Simulation summary

With r2SCAN ΔSCF on r2SCAN+rVV10 geometries, we obtain for a Pt atom (in C8H12Pt; bonded to 3 C, and to Al and 2 Ru of the surface) of reacted Pt(MeCp)Me3 (split into C8H12Pt (on Al and Ru), CH3 (on Al and Ru) and H (on Ru)) on RuAl(110) (clean surface) (at a coverage of 1.00/nm²) (remark: its lab check passed, but had no case like this; its calibration, in a metal, may not carry over; other products may be lower; less sure for a transition metal in a compound) a BE(Pt 4f7/2) relative to the Fermi edge with single-line experimental calibration of 72.20 eV.

Calculations on a surface Pt atom (bonded to O and 9 Pt; 1.1 Å below the surface's top heavy atom; one of 12 alike) of (2×2)-O_fcc/Pt(111) at θ_O = 0.25 with r2SCAN ΔSCF on r2SCAN+rVV10 geometries yield a BE(Pt 4f7/2) relative to the Fermi edge with single-line experimental calibration of 71.41 eV, a Pt 4f7/2 BE shift from the substrate signal of 0.35 eV, an initial-state component of the Pt 4f7/2 binding energy shift with respect to the substrate line of 0.22 eV and a Pt 4f7/2 XPS shift due to final-state effects, measured from the substrate's own peak of 0.13 eV.

Calculations on a Pt atom (bonded to 3 C, and to 3 Mo of the surface) of intact adsorbed Pt(MeCp)Me3 on pristine Mo(110) (at a coverage of 0.89/nm²) with r2SCAN ΔSCF on r2SCAN+rVV10 geometries (remark: its lab check passed, but had no case like this; partly dissociated, with a bond stretched by over 18%; its calibration, in a metal, may not carry over; less sure for a transition metal in a compound) yield a BE(Pt 4f7/2) relative to the Fermi edge with single-line experimental calibration of 72.52 eV.

With RPBE ΔSCF on r2SCAN+rVV10 geometries, we obtain for a Pt atom (in C8H13Pt; bonded to 4 C, and to 3 Ir of the surface) of the adsorbed product of the step Pt(MeCp)Me3 → Pt(MeCp)Me2* + Me* on pristine Ir(111) (at a coverage of 0.98/nm²) (remark: its lab check passed, but had no case like this; its calibration, in a metal, may not carry over; the product may have lower forms; less sure for a transition metal in a compound) a BE(Pt 4f7/2) relative to the Fermi edge with single-line experimental calibration of 71.99 eV.